At the DFT (PBEsol) level, Ti4CuAu3 in Pmm2 shows a D_calc of 11.19 g cm⁻³, an E_compound − E_competing phases of 53 meV per atom and a density of states at the Fermi energy of 0.77 per eV per atom.

According to r2SCAN+rVV10, Ta₆NbPdSe (tantalum niobium palladium selenide) in P4/nmm, #129 has a D_calc of 14.08 g cm⁻³, an E_compound − E_competing phases of 33 meV per atom, a cohesive energy of 7.31 eV/atom and a density of states at the Fermi energy of 0.75 per eV per atom.

According to r2SCAN+rVV10, Cs₂Pd₃Te₄ (cesium palladium telluride) in Fmmm, #69 has a D_calc of 6.16 g cm⁻³, an E_compound − E_competing phases of -35 meV per atom and a cohesive energy of 3.50 eV/atom.

According to DFT (r2SCAN), Al₂BeCuGeAs₃S₂ in C222, #21 has a D_calc of 4.09 g cm⁻³ and a cohesive energy of 3.91 eV/atom.

At the r2SCAN+rVV10 level, MgHgGa3As3Se2 in Cm shows a D_calc of 5.58 g cm⁻³ and a cohesive energy of 3.19 eV/atom.

According to r2SCAN+U+rVV10, MoO3 in P63/m has a D_calc of 3.99 g cm⁻³ and an E_compound − E_competing phases of 60 meV per atom. As measured, MoO3 (Pnma) has a density of 4.696 g/cm³ (299 K).

At the DFT (r2SCAN) level, La3InHf5Se3S10 in C2/m shows a D_calc of 6.15 g cm⁻³, an E_compound − E_competing phases of 13 meV per atom, a cohesive energy of 5.69 eV/atom and a density of states at the Fermi energy of 0.28 per eV per atom.

At the DFT (r2SCAN) level, NiPtAl₂ intermetallic in Fm3̄m, #225 shows a D_calc of 9.71 g cm⁻³, an E_compound − E_competing phases of 40 meV per atom, a cohesive energy of 5.23 eV/atom and a density of states at the Fermi energy of 0.37 per eV per atom.

At the DFT (r2SCAN) level, Cs₂BaMgH₆ (cesium barium magnesium hydride) in Fm3̄m, #225 shows a D_calc of 3.65 g cm⁻³, an E_compound − E_competing phases of 57 meV per atom and a cohesive energy of 2.28 eV/atom.

At the r2SCAN+rVV10 level, SiTe in P21/c shows a D_calc of 4.47 g cm⁻³, an E_compound − E_competing phases of 58 meV per atom and a cohesive energy of 3.68 eV/atom.

At the r2SCAN+rVV10 level, Bi₃Sr₃Ba₄KTe₃ in R3, #146 shows a D_calc of 5.64 g cm⁻³, an E_compound − E_competing phases of 30 meV per atom and a cohesive energy of 3.69 eV/atom.

At the DFT (r2SCAN) level, Cd₃GeAs₂S₂ in I4̄m2, #119 shows a D_calc of 5.11 g cm⁻³, an E_compound − E_competing phases of 11 meV per atom and a cohesive energy of 2.80 eV/atom.

According to DFT (r2SCAN), KMnZnAs₂ (potassium manganese zinc arsenide) in I4̄m2, #119 has a D_calc of 4.41 g cm⁻³, an E_compound − E_competing phases of -4 meV per atom, a cohesive energy of 2.80 eV/atom and a density of states at the Fermi energy of 0.25 per eV per atom.

According to DFT (r2SCAN), ThCo₂C₂ (thorium cobalt carbide) in I4/mmm, #139 has a D_calc of 10.54 g cm⁻³, a cohesive energy of 6.23 eV/atom and a density of states at the Fermi energy of 0.607 per eV per atom.

At the DFT (r2SCAN) level, rhombohedral diindium trioxide shows a D_calc of 7.23 g cm⁻³, an E_compound − E_competing phases of 21 meV per atom and a cohesive energy of 4.49 eV/atom. As measured, In2O3 (R-3c) has a density of 7.31 g/cm³ (corundum type, calculated from cell). As measured, In2O3 (Ia-3) has a cohesive energy of 4.46 eV per atom (heats of formation).

According to DFT (r2SCAN), ZrFeCo intermetallic in Imma, #74 has a D_calc of 7.89 g cm⁻³, an E_compound − E_competing phases of 47 meV per atom, a cohesive energy of 5.24 eV/atom and a density of states at the Fermi energy of 0.73 per eV per atom.